Relaxed structures from a DFT study of interstitial O near the interface of amorphous Al2O3 on amorphous In3GaZn2O8

They can include metastable forms and reference structures, such as a clean host or a free molecule. Learned potentials proposed many of the starting structures, and made any amorphous part.

A periodic cell (Al52Ga10In30O159Zn20), relaxed in r2SCAN:
271
Lattice="11 0 0 0 11 0 0 0 26.1985" pbc="T T T"
O 0.304 10.056 0.216
In 8.296 3.501 0.397
O 7.489 9.374 0.43
In 2.547 3.705 0.643
Zn 6.829 0.181 0.711
Zn 3.608 0.306 0.73
O 5.511 7.043 0.684
O 9.197 5.193 1.04
Ga 5.715 5.207 1.146
In 3.412 7.394 1.117
In 9.399 9.09 1.141
O 5.985 3.224 1.231
O 1.262 7.728 1.179
O 3.819 5.162 1.462
In 0.083 5.993 1.466
O 9.192 2.22 1.724
Zn 0.059 2.378 1.653
O 3.275 9.644 1.708
O 3.289 2.011 1.9
Zn 1.339 9.712 1.957
O 1.025 3.956 2.288
O 5.843 0.087 2.405
O 9.45 7.463 2.454
O 0.873 0.759 2.588
O 8.887 10.498 2.631
In 5.318 2.073 2.824
O 6.524 5.618 2.83
Zn 8.456 5.705 2.768
O 3.903 7.244 3.167
Ga 2.352 1.522 3.475
Zn 8.871 2.699 3.548
Zn 4.104 5.166 3.46
In 4.29 9.434 3.547
Ga 10.35 0.06 3.572
O 0.576 6.48 3.647
O 0.275 9.41 3.656
O 7.16 1.939 3.949
O 9.441 4.476 4.044
In 7.279 10.674 4.144
O 4.709 3.498 4.223
Ga 10.207 7.713 4.156
O 6.157 8.903 4.203
O 3.591 0.368 4.257
In 0.65 4.404 4.345
Zn 2.31 7.111 4.328
O 10.065 1.499 4.632
In 6.434 6.878 4.62
O 1.787 2.555 4.892
O 2.656 5.276 4.862
O 8.554 7.112 5.053
O 2.975 8.711 5.233
Zn 1.204 9.466 5.398
In 6.326 2.859 5.642
O 8.87 10.143 5.584
O 6.859 4.975 5.717
O 10.868 8.077 5.927
Zn 4.325 0.478 6.047
O 6.358 0.459 5.986
In 8.968 4.973 6.095
In 3.162 3.867 6.211
O 0.117 4.818 6.336
O 5.16 6.912 6.297
In 9.169 1.024 6.492
Zn 1.187 1.573 6.529
O 4.529 2.349 6.626
O 8.144 2.929 6.761
In 8.898 8.4 6.883
O 1.209 10.642 6.874
Zn 0.402 6.544 7.095
In 3.899 8.248 7.145
Zn 5.87 5.461 7.348
O 10.63 1.95 7.54
O 4.302 10.292 7.619
O 2.132 2.821 7.74
O 9.381 6.412 7.684
O 1.803 7.745 7.882
O 7.171 8.719 8.012
In 6.436 10.74 8.008
O 4.181 4.699 8.094
Ga 0.946 9.456 8.226
O 8.365 0.527 8.393
In 4.003 2.53 8.714
O 10.188 9.137 8.791
O 5.955 1.697 8.914
In 7.788 2.755 8.864
O 6.841 4.803 8.939
In 0.392 3.011 9.107
Zn 8.647 5.582 9.277
O 4.377 8.03 9.263
O 9.456 3.833 9.71
Zn 2.299 7.49 9.829
O 1.814 9.642 9.854
In 3.952 10.105 9.877
O 3.251 1.07 10.011
In 6.571 8.167 9.953
In 4.838 5.183 10.073
In 9.278 0.06 10.18
O 6.074 10.215 10.199
Ga 10.171 8.035 10.343
O 10.854 1.342 10.402
O 1.848 3.725 10.396
O 8.514 7.191 10.422
O 0.543 6.889 10.618
Zn 1.491 0.425 10.676
O 4.643 3.229 10.728
Zn 5.967 1.603 10.919
O 7.961 1.652 10.878
O 3.216 6.293 11.068
O 6.024 6.481 11.172
O 9.863 9.503 11.515
Ga 3.01 2.73 11.572
In 9.247 2.932 11.853
In 1.44 5.295 11.85
O 3.73 9.53 12.009
Zn 7.886 6.364 12.148
O 2.103 1.279 12.331
In 4.49 7.474 12.305
O 10.844 4.008 12.428
O 7.959 4.509 12.59
O 5.294 1.232 12.68
O 6.254 8.581 12.652
Zn 5.51 10.349 12.785
O 2.901 4.063 12.851
O 10.008 1.387 13.292
Ga 9.919 8.957 13.296
O 8.701 7.555 13.493
Ga 0.826 1.435 13.602
In 2.449 9.476 13.641
O 0.621 8.376 13.721
O 0.917 5.659 14.028
O 3.39 7.536 14.002
Ga 5.882 2.056 14.189
O 5.675 3.902 14.23
Al 10.952 4.225 14.156
Al 7.524 4.209 14.275
Zn 3.837 4.482 14.371
O 7.693 2.408 14.461
In 7.13 8.513 14.563
O 1.297 10.948 14.578
O 0.916 2.877 14.734
O 6.345 10.46 14.656
O 9.393 9.918 14.81
Al 0.746 7.094 14.944
O 9.434 4.495 15.029
In 9.134 1.072 15.207
O 7.269 5.707 15.335
O 3.054 9.398 15.714
Al 3.629 7.648 15.847
O 5.231 1.578 15.911
O 4.034 5.776 15.893
Al 8.957 5.98 15.942
O 10.201 7.259 15.852
O 5.604 7.691 15.917
O 1.911 6.904 16.224
Al 6.133 0.072 16.274
O 2.994 3.536 16.272
Al 9.751 8.963 16.303
Al 1.809 10.535 16.271
Al 5.756 5.86 16.372
Al 1.21 2.653 16.494
O 8.064 8.462 16.607
O 10.371 2.066 16.691
Al 2.361 5.204 16.681
O 7.816 0.399 16.785
O 2.04 1.159 16.875
Al 4.526 2.877 16.938
O 0.262 9.741 16.934
O 0.628 4.328 17.022
O 5.722 4.188 17.204
Al 9.756 3.591 17.38
O 5.472 9.862 17.37
O 8.87 5.176 17.522
Al 6.511 8.29 17.464
O 8.02 2.896 17.825
O 6.596 6.423 17.943
O 3.837 7.772 17.854
Al 7.244 4.473 18.104
O 2.564 10.282 18.205
Al 7.898 1.236 18.339
Al 4.062 9.431 18.327
O 4.19 2.047 18.436
O 2.526 5.321 18.437
Al 2.518 1.161 18.709
Al 0.801 9.663 18.673
O 1.407 2.603 18.808
Al 2.668 6.99 18.924
Al 1.074 4.402 19.065
O 6.451 0.623 19.164
O 10.178 3.525 19.176
O 1.299 8.043 19.151
O 6.79 8.578 19.212
O 10.12 9.139 19.275
O 9.296 0.905 19.385
O 0.015 5.803 19.405
Al 10.856 1.88 19.54
O 0.775 0.246 19.566
Al 7.179 6.855 19.671
Al 5.055 1.577 19.945
O 7.485 4.794 19.856
Al 9.413 5.09 19.924
Al 10.633 7.482 19.889
O 8.894 6.86 20.009
O 4.473 9.417 20.12
Al 6.352 9.998 20.299
Al 9.41 10.366 20.289
O 3.331 0.943 20.395
O 3.37 6.819 20.534
O 5.868 6.427 20.822
O 5.932 2.892 20.894
O 1.782 4.354 20.9
O 7.92 10.22 21.111
Al 4.763 7.814 21.246
O 0.389 1.936 21.285
Al 6.117 4.695 21.283
O 5.552 0.424 21.389
Al 0.9 0.22 21.475
Al 3.767 10.556 21.476
O 9.84 4.726 21.604
Al 2.908 5.522 21.626
O 0.127 7.475 21.606
O 2.053 9.873 21.562
O 10.37 10.417 21.746
O 6.119 8.802 21.865
Al 1.307 3.143 22.091
Al 6.636 1.774 22.154
O 4.326 4.556 22.158
Al 1.651 8.209 22.379
Al 0.079 5.819 22.51
O 8.219 2.499 22.628
O 3.587 8.278 22.588
O 7.132 4.92 22.815
O 1.864 6.345 22.806
Al 7.389 9.625 22.751
O 2.685 2.446 23.026
Al 8.825 4.241 22.982
O 0.59 4.103 23.342
O 3.93 10.985 23.282
O 0.949 0.439 23.438
O 7.202 0.393 23.375
Al 10.352 10.014 23.443
Al 4.106 3.391 23.48
O 8.87 8.938 23.511
O 5.521 2.265 23.604
O 9.729 5.939 23.726
Al 2.573 0.868 23.879
O 0.67 8.824 23.866
Al 5.46 0.397 24.121
O 4.873 6.29 24.098
Al 8.517 1.575 24.179
Al 3.964 7.72 24.184
Al 6.462 5.722 24.256
O 6.109 9.722 24.343
Al 9.138 7.408 24.427
O 9.782 0.366 24.577
O 9.33 3.422 24.619
O 7.452 7.077 24.879
Al 0.063 3.846 24.979
O 5.152 8.868 25.054
O 4.008 3.412 25.267
Al 0.474 0.599 25.368
O 2.691 7.912 25.354
O 2.299 0.604 25.559
O 7.425 1.829 25.612
O 6.536 4.518 25.558
Al 0.92 8.383 25.631
Al 5.689 2.712 25.668
O 5.152 0.884 25.827
O 10.169 7.767 25.807
O 0.445 2.331 25.877
O 0.996 4.95 25.991
Al 6.512 8.114 25.97

A periodic cell (Al52Ga10In30O159Zn20), relaxed in r2SCAN:
271
Lattice="11 0 0 0 11 0 0 0 26.1985" pbc="T T T"
O 7.507 9.473 0.265
In 8.165 3.516 0.418
O 5.455 7.12 0.42
In 2.504 3.789 0.617
O 10.967 10.343 0.64
Zn 3.474 0.351 0.756
Zn 6.885 0.216 0.858
O 9.162 5.168 1.033
Ga 5.694 5.278 0.996
O 1.296 7.647 1.008
O 5.969 3.225 1.121
In 3.453 7.447 1.149
In 9.36 9.089 1.075
O 3.83 5.22 1.421
In 0.021 6.033 1.489
O 9.144 2.251 1.73
Zn 10.99 2.571 1.748
O 3.197 9.661 1.728
Zn 1.258 9.528 1.849
O 3.253 2.068 1.885
O 1.026 4.118 2.275
O 5.77 0.118 2.442
O 9.447 7.48 2.397
O 0.831 0.967 2.607
O 8.753 10.492 2.635
O 6.473 5.71 2.702
Zn 8.406 5.73 2.748
In 5.294 2.14 2.772
O 3.936 7.288 3.184
Ga 10.308 0.142 3.376
Zn 4.118 5.207 3.426
Ga 2.323 1.607 3.493
Zn 8.832 2.733 3.574
O 0.569 6.586 3.644
O 0.222 9.477 3.603
In 4.248 9.528 3.56
O 7.109 1.989 3.924
O 9.432 4.519 4.022
Ga 10.166 7.792 4.135
O 4.686 3.537 4.182
O 6.104 8.957 4.218
In 7.25 10.717 4.191
O 3.522 0.43 4.284
In 0.648 4.507 4.349
Zn 2.318 7.171 4.341
O 9.97 1.459 4.597
In 6.383 6.929 4.58
O 2.66 5.337 4.849
O 1.749 2.652 4.907
O 8.518 7.154 4.997
O 2.926 8.784 5.231
Zn 1.141 9.555 5.357
In 6.282 2.894 5.627
O 6.825 5.022 5.664
O 8.755 10.155 5.676
O 10.822 8.148 5.913
O 6.302 0.527 5.994
Zn 4.279 0.535 6.063
In 8.935 5.002 6.075
In 3.108 3.946 6.242
O 0.096 4.892 6.326
O 5.131 6.955 6.283
In 9.164 1.042 6.494
Zn 1.157 1.633 6.529
O 4.48 2.416 6.614
O 8.107 2.967 6.739
In 8.847 8.418 6.89
O 1.137 10.698 6.869
Zn 0.366 6.618 7.075
In 3.873 8.293 7.14
Zn 5.852 5.502 7.322
O 10.588 2.066 7.502
O 4.28 10.332 7.624
O 9.33 6.44 7.662
O 2.104 2.86 7.762
O 1.775 7.79 7.875
O 7.134 8.747 8.043
In 6.425 10.771 8.004
O 4.155 4.745 8.082
Ga 0.914 9.496 8.219
O 8.353 0.574 8.407
In 3.987 2.553 8.709
O 10.162 9.162 8.805
O 5.944 1.727 8.907
In 7.781 2.784 8.855
O 6.817 4.831 8.909
In 0.362 3.042 9.121
Zn 8.617 5.612 9.271
O 4.354 8.059 9.26
O 9.427 3.868 9.734
Zn 2.275 7.521 9.829
O 1.79 9.672 9.847
In 3.931 10.127 9.881
O 3.236 1.093 10.004
In 6.549 8.194 9.981
In 4.809 5.21 10.057
In 9.253 0.077 10.197
O 6.055 10.249 10.222
O 10.835 1.358 10.387
O 1.813 3.752 10.417
O 8.5 7.208 10.432
Ga 10.155 8.059 10.355
O 0.526 6.909 10.627
Zn 1.476 0.453 10.68
O 4.623 3.253 10.716
Zn 5.953 1.622 10.911
O 7.951 1.679 10.9
O 3.195 6.314 11.06
O 6.017 6.475 11.169
O 9.854 9.52 11.536
Ga 2.994 2.762 11.576
In 9.244 2.939 11.892
In 1.419 5.318 11.873
O 3.732 9.517 12.006
Zn 7.885 6.38 12.161
O 2.101 1.3 12.329
In 4.488 7.458 12.311
O 10.832 4.012 12.486
O 6.267 8.565 12.643
O 5.291 1.22 12.67
O 7.988 4.539 12.664
Zn 5.529 10.337 12.74
O 2.91 4.097 12.851
O 10.039 1.395 13.325
Ga 9.94 8.955 13.313
O 8.714 7.557 13.51
Ga 0.86 1.433 13.638
O 0.641 8.371 13.735
In 2.475 9.461 13.656
O 0.92 5.666 14.035
O 3.409 7.517 14.014
Ga 5.886 1.998 14.197
O 5.637 3.851 14.24
Al 10.995 4.211 14.216
Al 7.434 4.178 14.287
Zn 3.8 4.442 14.42
O 7.699 2.397 14.457
In 7.147 8.526 14.567
O 6.358 10.469 14.636
O 1.341 10.938 14.594
O 0.995 2.876 14.761
O 9.416 9.912 14.829
Al 0.777 7.092 14.966
In 9.165 1.074 15.23
O 9.554 4.42 15.246
O 7.303 5.644 15.37
O 3.105 9.383 15.72
O 5.252 1.552 15.927
O 4.061 5.771 15.921
O 10.229 7.245 15.864
Al 3.659 7.633 15.862
O 5.644 7.664 15.916
Al 8.978 5.98 15.993
O 1.948 6.904 16.238
Al 6.157 0.046 16.273
O 3.043 3.543 16.308
Al 9.784 8.948 16.315
Al 1.861 10.519 16.291
Al 5.777 5.847 16.401
Al 1.282 2.651 16.531
O 8.097 8.422 16.611
O 10.446 2.046 16.705
Al 2.414 5.226 16.747
O 7.841 0.371 16.773
O 2.113 1.148 16.873
O 0.312 9.699 16.934
Al 4.559 2.849 16.963
O 0.709 4.349 17.035
O 5.739 4.171 17.22
Al 9.785 3.625 17.251
O 5.517 9.824 17.353
Al 6.543 8.266 17.481
O 8.891 5.205 17.589
O 8.052 2.879 17.725
O 3.902 7.738 17.91
O 6.618 6.406 17.965
Al 7.278 4.436 18.089
O 2.599 10.249 18.185
Al 7.904 1.236 18.316
Al 4.111 9.419 18.336
O 4.224 2.021 18.458
O 2.576 5.327 18.517
Al 2.548 1.143 18.716
Al 0.874 9.604 18.67
O 1.457 2.612 18.774
Al 1.074 4.394 19.03
O 10.197 3.507 19.087
Al 2.808 6.973 19.077
O 6.47 0.61 19.15
O 1.389 7.995 19.198
O 6.845 8.558 19.23
O 9.317 0.868 19.32
O 10.183 9.075 19.268
Al 10.862 1.87 19.431
O 0.012 5.767 19.38
O 0.8 0.244 19.476
Al 7.218 6.844 19.684
O 7.523 4.697 19.834
Al 9.415 5.036 19.871
Al 10.7 7.426 19.888
Al 5.085 1.531 19.965
O 8.929 6.824 20.076
O 4.524 9.531 20.063
Al 9.43 10.335 20.224
Al 6.318 9.972 20.282
O 3.313 0.963 20.429
O 3.463 6.73 20.724
O 5.997 2.789 20.928
O 5.988 6.328 20.863
O 1.715 4.388 20.997
O 7.926 10.232 21.054
O 0.364 1.943 21.181
Al 6.218 4.567 21.259
Al 0.915 0.227 21.363
O 5.544 0.377 21.413
O 2.042 9.843 21.431
Al 3.764 10.508 21.435
O 9.787 4.608 21.57
O 0.332 7.297 21.585
Al 3.037 5.328 21.658
Al 4.937 7.48 21.75
O 10.394 10.36 21.672
O 6.144 8.796 21.977
Al 1.236 3.09 22.118
O 4.453 4.415 22.156
Al 6.502 1.666 22.298
Al 1.668 8.317 22.38
Al 10.96 5.718 22.513
O 3.497 8.311 22.645
O 8.165 2.259 22.721
Al 7.542 9.609 22.65
O 7.188 4.786 22.797
Al 8.814 4.051 22.962
O 2.621 2.426 23.069
O 0.937 0.423 23.215
O 0.444 4.04 23.344
O 3.872 10.938 23.292
O 2.637 5.705 23.388
Al 10.514 10.133 23.425
Al 4.068 3.33 23.51
O 1.424 6.529 23.547
O 5.213 6.688 23.499
O 8.989 8.987 23.476
O 7.001 0.087 23.595
O 5.519 2.305 23.691
O 9.623 5.916 23.675
Al 2.471 0.807 23.872
O 0.755 8.884 23.884
Al 6.574 5.788 24.121
Al 4.147 7.903 24.208
Al 8.478 1.48 24.3
Al 5.324 10.856 24.319
Al 9.172 7.437 24.369
O 9.854 0.395 24.622
O 9.264 3.368 24.663
O 7.492 7.163 24.818
O 5.314 9.141 24.815
Al 10.983 3.876 25.018
O 3.948 3.37 25.299
Al 1.08 7.698 25.281
O 2.884 7.779 25.349
O 2.123 0.48 25.547
O 6.457 4.663 25.488
Al 5.604 2.553 25.588
Al 0.34 0.649 25.716
O 7.381 1.759 25.683
O 10.261 7.706 25.714
O 5.07 0.759 25.844
Al 6.492 8.25 25.8
O 0.927 5.059 25.943
O 0.461 2.428 25.975

A periodic cell (Al52Ga10In30O159Zn20, charge -1, net moment 1 μB), relaxed in r2SCAN:
271
Lattice="11 0 0 0 11 0 0 0 26.1985" pbc="T T T"
O 0.24 10.186 0.211
In 8.243 3.519 0.332
O 7.535 9.497 0.268
In 2.579 3.743 0.627
O 5.625 7.106 0.576
Zn 6.836 0.231 0.803
Zn 3.575 0.349 0.777
O 1.461 7.819 0.946
O 9.188 5.202 0.996
O 6.042 3.21 1.142
Ga 5.755 5.233 1.054
In 9.378 9.255 1.128
In 10.961 6.317 1.238
In 3.562 7.427 1.198
O 3.901 5.158 1.504
Zn 0.035 2.388 1.566
O 9.173 2.273 1.69
O 3.339 9.638 1.741
O 3.42 2.009 1.866
Zn 1.401 9.841 1.903
O 9.441 7.546 2.39
O 5.873 0.109 2.484
O 1.339 3.506 2.469
O 0.901 0.759 2.561
Zn 8.469 5.714 2.723
O 8.873 10.581 2.652
In 5.367 2.135 2.796
O 6.543 5.641 2.772
O 4.028 7.263 3.229
Ga 2.302 1.775 3.391
Ga 10.392 0.102 3.544
Zn 8.898 2.726 3.519
Zn 4.154 5.167 3.465
O 0.623 6.507 3.458
O 0.278 9.419 3.589
In 4.306 9.567 3.599
O 7.188 1.997 3.956
O 9.481 4.51 3.992
Ga 10.235 7.721 4.086
O 3.505 0.471 4.248
O 4.725 3.509 4.231
In 7.29 10.728 4.181
In 0.679 4.451 4.266
Zn 2.347 7.139 4.272
O 6.157 8.961 4.263
O 10.082 1.523 4.62
In 6.402 6.912 4.56
O 2.662 5.32 4.846
O 1.794 2.61 4.979
O 8.561 7.133 4.983
O 2.959 8.747 5.205
Zn 1.194 9.512 5.349
In 6.322 2.894 5.643
O 8.872 10.179 5.601
O 6.867 5.016 5.687
O 10.884 8.077 5.851
O 6.331 0.524 5.981
Zn 4.277 0.561 6.015
In 8.978 5.007 6.04
In 3.121 3.911 6.231
O 0.127 4.877 6.259
O 5.16 6.941 6.276
In 9.195 1.065 6.485
Zn 1.2 1.594 6.545
O 4.522 2.412 6.645
O 8.156 2.967 6.747
In 8.896 8.408 6.826
O 1.17 10.657 6.852
Zn 0.416 6.575 7.057
In 3.9 8.289 7.108
Zn 5.868 5.49 7.321
O 10.639 1.98 7.557
O 9.386 6.439 7.644
O 4.291 10.336 7.591
O 2.128 2.849 7.782
O 1.799 7.773 7.859
O 7.176 8.747 7.97
In 6.429 10.771 7.979
O 4.176 4.744 8.094
Ga 0.946 9.48 8.214
O 8.361 0.556 8.374
In 4.005 2.558 8.724
In 7.794 2.776 8.849
O 10.188 9.159 8.78
O 5.96 1.721 8.915
O 6.844 4.827 8.912
In 0.398 3.023 9.137
Zn 8.657 5.6 9.239
O 4.373 8.057 9.227
O 9.455 3.853 9.702
Zn 2.309 7.509 9.803
O 1.821 9.664 9.838
In 6.573 8.175 9.9
In 3.96 10.12 9.866
O 3.271 1.085 10.023
In 4.847 5.203 10.062
In 9.287 0.066 10.152
O 6.082 10.218 10.174
Ga 10.176 8.051 10.329
O 10.864 1.341 10.405
O 1.872 3.744 10.405
O 8.52 7.205 10.393
O 0.551 6.905 10.594
Zn 1.51 0.44 10.688
O 4.654 3.252 10.734
Zn 5.975 1.615 10.915
O 7.97 1.652 10.868
O 3.225 6.32 11.052
O 6.029 6.514 11.143
O 9.87 9.514 11.508
Ga 3.025 2.755 11.592
In 1.452 5.319 11.837
In 9.237 2.935 11.854
O 3.728 9.537 12.01
Zn 7.887 6.383 12.125
O 2.112 1.301 12.341
In 4.496 7.483 12.306
O 10.861 3.992 12.382
O 7.93 4.517 12.545
O 5.3 1.235 12.674
O 6.25 8.58 12.671
Zn 5.514 10.351 12.797
O 2.919 4.098 12.859
O 10.017 1.394 13.303
Ga 9.921 8.967 13.293
O 8.701 7.568 13.472
Ga 0.835 1.434 13.618
O 0.626 8.386 13.722
In 2.462 9.469 13.661
O 0.893 5.679 13.973
O 3.407 7.52 14.013
Al 10.955 4.229 14.106
Ga 5.878 2.068 14.185
O 5.67 3.911 14.221
Al 7.527 4.222 14.243
O 7.692 2.416 14.434
Zn 3.829 4.505 14.401
In 7.131 8.499 14.579
O 1.318 10.953 14.598
O 0.931 2.903 14.72
O 6.357 10.457 14.652
O 9.408 9.915 14.819
O 9.423 4.52 14.922
Al 0.745 7.088 14.933
In 9.123 1.077 15.209
O 7.268 5.708 15.321
O 3.054 9.379 15.723
O 10.195 7.241 15.837
O 5.227 1.57 15.899
O 4.041 5.769 15.937
Al 8.968 5.943 15.913
Al 3.63 7.629 15.874
O 5.612 7.67 15.933
O 1.906 6.877 16.208
Al 6.134 0.062 16.271
O 2.992 3.542 16.294
Al 9.756 8.945 16.309
Al 1.813 10.522 16.306
Al 5.772 5.842 16.385
Al 1.207 2.661 16.478
O 8.065 8.46 16.616
O 10.374 2.08 16.663
O 7.816 0.39 16.778
Al 2.366 5.212 16.754
O 2.016 1.164 16.892
Al 4.526 2.862 16.942
O 0.271 9.695 16.957
O 0.645 4.308 17.082
O 5.74 4.158 17.196
O 5.48 9.842 17.351
Al 9.766 3.548 17.461
O 8.873 5.12 17.474
Al 6.512 8.273 17.481
O 8.031 2.852 17.836
O 3.854 7.757 17.892
O 6.612 6.384 17.96
Al 7.262 4.432 18.104
O 2.549 10.257 18.172
Al 4.073 9.436 18.337
Al 7.892 1.199 18.352
O 4.181 2.026 18.427
O 2.539 5.335 18.508
Al 2.507 1.143 18.728
Al 0.841 9.596 18.703
O 1.394 2.573 18.88
Al 1.096 4.378 19.128
Al 2.805 6.973 19.09
O 6.442 0.605 19.158
O 10.148 3.47 19.248
O 6.796 8.537 19.226
O 1.376 7.993 19.253
O 10.156 9.062 19.286
O 9.315 0.849 19.357
O 10.976 5.736 19.429
O 0.784 0.193 19.603
Al 10.858 1.835 19.601
Al 7.177 6.823 19.688
Al 5.034 1.525 19.936
O 7.506 4.699 19.857
Al 10.65 7.412 19.919
Al 9.39 5.036 20.015
O 8.885 6.811 20.056
O 4.488 9.551 20.053
Al 6.287 9.947 20.289
Al 9.441 10.32 20.264
O 3.318 0.913 20.382
O 3.509 6.708 20.686
O 5.869 2.838 20.923
O 1.742 4.321 20.931
O 5.986 6.335 20.912
O 7.918 10.178 21.048
Al 6.104 4.596 21.319
O 5.543 0.389 21.398
O 0.327 1.879 21.357
Al 0.925 0.197 21.518
Al 3.776 10.517 21.462
O 0.13 7.358 21.62
O 9.758 4.674 21.724
Al 2.911 5.412 21.71
O 2.053 9.853 21.651
O 10.368 10.393 21.74
Al 4.918 7.451 21.836
O 6.098 8.805 21.948
Al 1.348 3.05 22.128
Al 6.415 1.702 22.247
O 4.345 4.517 22.291
Al 1.65 8.088 22.401
Al 0.121 5.716 22.584
Al 7.509 9.542 22.634
O 8.106 2.181 22.651
O 3.507 8.265 22.659
O 7.164 4.77 22.812
O 1.872 6.271 22.845
O 2.697 2.301 22.853
Al 8.717 3.892 22.911
O 4.003 10.844 23.307
O 0.629 4.035 23.361
Al 10.377 9.999 23.44
Al 3.999 3.184 23.485
O 8.905 8.887 23.484
O 7.033 0.023 23.609
O 0.938 0.178 23.572
O 5.224 6.756 23.577
O 5.544 2.298 23.684
O 0.495 8.63 23.835
O 10.081 5.933 24.013
Al 8.337 1.311 24.221
Al 6.547 5.777 24.152
Al 2.532 10.715 24.212
Al 4.019 8 24.316
Al 5.406 10.809 24.369
Al 9.311 7.408 24.453
O 9.735 0.332 24.555
O 9.235 3.456 24.571
O 7.596 7.067 24.848
O 5.376 9.097 24.885
Al 10.937 4.047 24.957
O 2.642 9.106 25.03
Al 0.442 0.761 25.312
O 3.964 3.369 25.28
O 3.335 6.736 25.396
O 6.443 4.619 25.493
O 2.251 0.687 25.633
O 7.396 1.782 25.641
Al 5.633 2.612 25.571
Al 0.939 8.623 25.593
O 0.321 2.446 25.816
Al 6.586 8.192 25.814
O 5.162 0.751 25.859
O 10.197 7.861 25.924
O 0.927 4.943 26.16
